Simulation summary

crystal  symmetry  functional  formation energy [eV per atom]
Ga2PtRhTi2  P-6m2  BLYP  -0.70